r2SCAN+rVV10 on rev-vdW-DF2 geometries predicts that an ordered monolayer of the carboxylic acid C7H6O2 (R-COOH → RCOO* + H*, R = phenyl, H* on a surface anion) on bare RuO2(110) (remark: not checked against measurements; r2SCAN+rVV10's magnetism here may be an artefact; a small difference, which magnifies errors; at one density or more, not every molecule is bonded to the surface; at one density or more, protons moved, so the layer isn't quite the equation's product; at one density or more, without spin, though the layer may be magnetic) has a reaction energy per added molecule (on going from 3.40 to 5.10 per nm², negative if favourable) of -1.3 eV.